Calculated properties

formula, space group, case, functional, remark, result
"neodymium-doped ZrO2, antipolar orthorhombic phase (Pbca), 6.25% of cation sites doped, 1.56% of oxygen sites vacant as compensation", -, "clamped to the polar phase's (001) plane at 0% biaxial strain, in its own lowest orientation, one quasi-random Zr30Nd2O63 cell", DFT-r2SCAN, not checked against measurements, shortest edge of the pseudocubic cell 5.096 Å; middle edge of the pseudocubic cell 5.122 Å; longest edge of the pseudocubic cell 5.311 Å
amorphous Hf41Si11N48 with one Hf atom replaced by Sn, -, mean over sites, DFT-r2SCAN, not checked against measurements; a learned potential made the glass; some hops differ from the host atom's; sites were chosen for an easy hop of the host's atom, binding energy to a neighbouring Hf vacancy (positive if they attract) 0.19 eV
Si, -, "carbon-platinum pair (C_Si–Pt_Si), net spin 0 μB at charge 0 and 1 μB at charge -1", DD-r2SCAN, such values missed their lab check, "relaxation energy (charge 0, from the geometry of charge -1) 0.11 eV; Huang Rhys factor (charge 0, from the geometry of charge -1) 4.8; effective phonon energy (charge 0, along the 0/-1 configuration coordinate) 22 meV; relaxation energy (charge -1, from the geometry of charge 0) 0.10 eV; Huang Rhys factor (charge -1, from the geometry of charge 0) 4.7; effective phonon energy (charge -1, along the 0/-1 configuration coordinate) 22 meV"
YF3 (010), -, "ligand transfer F* + BCl3 → Cl* + BFCl2, which hands Cl to a top Y atom (originally bonded to 8 F), 1.66 nm² cell", rev-vdW-DF2//r2SCAN+rVV10, not checked against measurements, energy of the most strongly bound state found (relative to the separated reactants) -1.19 eV; reaction energy (from the most strongly bound state found to the separated products) 0.80 eV
clean Cu2O(111) surface, -, "surface O atom (bonded to Cu, and to C and Ga of the adsorbate; 0.8 Å above the adsorbate-free surface's top heavy atom) beside reacted GaEt3 (split into C4H10Ga (on O) and C2H5CuO (with CuO from the slab, with no bond to the surface)), coverage 0.81 per nm²", HSE06 ΔSCF on r2SCAN+rVV10 geometries, "its lab check passed, but had no case like this; another termination may be more stable; the surface is metastable, as it has a lower form; includes a rearrangement of the slab; other products may be lower", "core-level O 1s binding energy (from the vacuum level of the adsorbate-free surface, calibrated to one measured line) 536.02 eV; core-level O 1s binding-energy shift (relative to the substrate's own line) 0.35 eV"
hydroxylated m-HfO2(-111) with terminal and bridging OH coverages of 2.3 and 2.3 nm⁻², -, "Hf atom (in C16H41HfN4; bonded to 4 N, and to O of the surface) of reacted Hf(NEt2)4 (turned into C16H41HfN4 (with H from the slab, on O)), coverage 0.57 per nm²", r2SCAN ΔSCF on r2SCAN+rVV10 geometries, "its lab check passed, but had no case like this; its calibration, in a metal, may not carry over; other products may be lower; less sure for a transition metal in a compound", "core-level Hf 4f7/2 binding energy (from the vacuum level of the adsorbate-free surface, calibrated to one measured line) 20.10 eV"
clean monoclinic ZrO2(-111) surface, -, "C atom (bonded to H and 2 C, and to Zr of the surface; one of 3 alike) of intact adsorbed MgCp2, coverage 0.75 per nm²", PBEsol ΔSCF on r2SCAN+rVV10 geometries, "its lab check passed, but had no case like this; partly dissociated, with a bond stretched by over 18%", "core-level C 1s binding energy (from the vacuum level of the adsorbate-free surface, calibrated to one measured line) 289.06 eV"
the reactant complex of the gas-phase protolysis NbH3Cp2 + HCOOH → NbH2(HCOO)Cp2 + H2, -, singlet, PBE0-D3(BJ)//ωB97X-D3(BJ), not checked against measurements, enthalpy at 298 K relative to the separated reactants -39.2 kJ/mol
O on N's site with added H near the interface of Al2O3 on GaN(0001), -, "6.2 Å into the GaN from interface 2, the N face, (000-1), of GaN against Al2O3", DFT-HSE06, one site in one model; this method missed its lab check, isotropic Ga-69 hyperfine coupling of the atom with the most spin (charge state +1) 1068.0 MHz
amorphous In-Ga-Zn-O (In:Ga:Zn = 3:1:2), -, "In atom (bonded to 6 O; 3.62 Å from the defect) (the higher in shift of 2 such) at interstitial H (charge -1; as H on metal; nearest metals Ga at 1.7 Å, In at 1.9 Å, In at 2.3 Å, Zn at 3.2 Å and Ga at 3.5 Å)", DFT-r2SCAN, "not checked against measurements; a learned potential made the glass; usually not the lowest form at this charge; without the cell's charged background, about 0.2 eV higher per unit of positive charge; with the core hole its sign may differ", initial-state In 1s binding-energy shift (relative to its element's mean in the defect-free film) 0.05 eV; initial-state In 1s binding-energy shift (relative to the same atom without the defect) -0.17 eV
OsAl, "Pm-3m, cubic", "vacancy-mediated vanadium diffusion, starting from V on Os's site and a vacancy of Os, whose lowest pair has V moved to Al's site", DFT-r2SCAN, -, Bader charge of V (in the lowest state) 1.20 e; magnetic moment of V (in the lowest state) 0 μB; relaxation volume (in the lowest state) 0.0 Å³; shortest V-Os distance (in the lowest state) 2.48 Å; shortest V-Al distance (in the lowest state) 2.67 Å
bare Al(111) slab, -, "Al atom (bonded to O and 2 C) of intact adsorbed AlMe2(OiPr), coverage 0.91 per nm²", PBEsol ΔSCF on r2SCAN+rVV10 geometries, not checked against measurements, "core-level Al 2p3/2 binding-energy shift (relative to Al bonded to O and 2 C in gaseous AlMe2(OiPr), after adding the adsorbate-free surface's work function) -2.35 eV"